formula & symmetry & case & method & result \\
\hline
Ba2PtAg & Amm2 & (001) surface & r2SCAN & Ead of O using r²SCAN -1.21 eV \\
Ni5GeTe2 & I4/mmm & (001) surface & r2SCAN & Ead of O using r²SCAN 2.69 eV; E_ads of OOH (r2SCAN) 4.67 eV; r2SCAN adsorption energy of O relative to that of OOH -1.97 eV \\
Pt4AgGe & P-1 & (001) face & r2SCAN & Ead of O using r²SCAN 2.21 eV; E_ads of OOH (r2SCAN) 4.08 eV; r2SCAN adsorption energy of O relative to that of OOH -1.87 eV \\